RPBE//r²SCAN+rVV10 run on α-quartz SiO2(0001) with 9.7 geminal OH groups per nm², etch step (*O)2SiF(OH) + HF(g) + H2O(g) → (*O)SiF2(OH) + *OH + H2O(g) (HF breaking the Si-O back bond, with H2O as the proton's relay), lateral cell area of 1.44 nm² (remark: not checked against measurements) finished: co-adsorption energy of both molecules before reaction (negative if bound) = -0.43 eV, reaction energy ΔE = E(separated products) − E(separated reactants) = 0.71 eV, minimum ΔE_rxn over the sites sampled (separated reactants → separated products) = -0.04 eV, reaction energy to the adsorbed products, referenced to the separated reactants, excluding desorption = 0.57 eV